{"compound": "Sc2AlN3", "space_group": "P-3m1", "system": "-1.5% biaxial strain in the (0001) plane", "method": "LDA", "volume [Å³ per atom]": 9.8}
{"compound": "Cu2InO2ScTe2", "space_group": "P4mm, no. 99", "system": "P = 10 GPa", "method": "PBEsol", "lowest optical phonon at the zone centre (negative if imaginary) [cm⁻¹]": 74.46}
{"compound": "TiNb5Al2C4", "space_group": "P3m1", "method": "PBEsol", "bulk modulus [GPa]": 202}
{"compound": "H2I5In", "space_group": "P1, no. 1", "method": "vdW-DF3-opt1", "theoretical smallest direct gap [eV]": 2.147}